ordered Cd$_{0.2}$Hg$_{0.8}$Te(11$\bar{2}$0) surface in #160, t$_{film}$ = 9.2 Å / LDA (remark: doubtful: it includes the strain energy of another functional's geometry) / E$_{surf}$: 0.26 J/m²
Al$_2$NP in #156 / PBE / cell volume per atom: 15.3 Å^3/atom
ordered Zn$_{0.25}$Cd$_{0.75}$P$_2$ in #21 / PET-OMAD-S (machine-learned potential) / Hill-averaged shear modulus G$_H$: 27.93 GPa / aggregate Young's modulus Y (VRH): 71.32 GPa / highest zone-center phonon frequency of the computed cell: 449.1 cm⁻¹ / mixing energy relative to CdP$_2$ and ZnP$_2$ in the I4122 structure: 4.003 meV per atom / ν$_H$: 0.277 / polycrystalline longitudinal elastic wave velocity v$_l$: 4.571 km/s
Bi$_2$SSe$_2$ in #166, free-standing 2D crystal, 1 monolayer / HSE06 / IP: 6.42 eV
TaMo$_4$(0001) surface in #166, t$_{film}$ = 4.6 Å / PBEsol / work function Φ: 3.89 eV
ordered Cs$_{0.75}$Rb$_{1.25}$O in #8 / PBEsol / mean nearest-neighbour (NN) distance of cesium for a coordination number of 3: 2.812 angstrom / mean nearest-neighbour (NN) distance of rubidium for a coordination number of 3: 2.730 angstrom
In$_3$PSb$_2$(010) surface in #44, t$_{film}$ = 6.7 Å / PBE+D3(BJ) / calculated minimum direct band gap: 0.692 eV
VSi$_3$C$_4$ in #156 / r2SCAN / electronic density of states near the Fermi level (within about 0.4 eV): 0.190 states/eV per atom / spin polarization P close to the Fermi level: 41.72 % / maximum site-projected spin moment: 0.630 μ_B